compound, case, theory, remark, result
NH2/NH-terminated β-Si3N4(0001) with 6.0 NH2 nm⁻² and 6.0 NH nm⁻², "N atom (in a molecule with no bond to the surface; bonded to 2 C and Ta; N-C 1.45 Å, N-Ta 2.04 Å; one of 4 alike) of intact adsorbed Ta(NMe2)5, coverage 0.67 per nm²", HSE06 ΔSCF on r2SCAN+rVV10 geometries, "its lab check passed, but had no case like this", "N 1s BE (vs. E_vac of the adsorbate-free surface, one-point calibration to experiment) 402.00 eV; N 1s chemical shift referenced to the substrate's own N 1s line 1.56 eV"
monoclinic HfO2 (-111) surface after fluorination (18.3 × 10¹⁴ F atoms/cm²), "N atom (bonded to 2 C and Si) of intact adsorbed SiH3(NiPr2), coverage 0.76 per nm²", PBEsol ΔSCF on r2SCAN+rVV10 geometries, "its lab check passed, but had no case like this; the surface is metastable, as it has a lower form; a bond of the surface opens", "N 1s BE (vs. E_vac of the adsorbate-free surface, one-point calibration to experiment) 404.01 eV"
am-Ta2O5 with a surface OH concentration of 4.7 per nm², "N atom (in C4H12N2Ti; bonded to 2 C and Ti; one of 2 alike) of the adsorbed product of the step O-H* + O-Ti(NMe2)3* → (O)2Ti(NMe2)2* + HNMe2 (earlier: Ti(NMe2)4 binds at O-H and loses NMe2 as HNMe2), coverage 0.79 per nm²", r2SCAN ΔSCF on r2SCAN+rVV10 geometries, "its lab check passed, but had no case like this; one small patch, and a learned potential made the glass; the surface is metastable, as it has a lower form; the product may have lower forms", "N 1s BE (vs. E_vac of the adsorbate-free surface, one-point calibration to experiment) 402.32 eV"
am-InGaZnO4 with a surface OH concentration of 6.9 per nm², "N atom (bonded to 2 C and Ga, and to Ga of the surface) of intact adsorbed Ga(NMe2)3, coverage 0.86 per nm²", PBEsol ΔSCF on r2SCAN+rVV10 geometries, "its lab check passed, but had no case like this; one small patch, and a learned potential made the glass; the surface is metastable, as it has a lower form; a bond of the surface opens", "N 1s BE (vs. E_vac of the adsorbate-free surface, one-point calibration to experiment) 404.23 eV"